First-principles data

Formula, Symmetry, System, Method, Result
SbSe₃(100) surface, #123, 11.6 Å slab, DFT-r2SCAN, workfunction 4.88 eV
CrCuS₂, #160, "Sn substitutional on Cr (Sn_Cr), site fraction 1/7", DFT-r2SCAN, net spin magnetic moment per cell 17 μ_B; max. atomic spin moment m_s 3.013 μ_B
CaSb₂Zn₂, #164, "In substitutional on Zn (In_Zn), site fraction 1/12", DFT-PBE, substitution energy E_sub 0.67 eV
1T-SnSe2, P-3m1, "sheet, 3 layers", DFT-r2SCAN, ionization potential 6.22 eV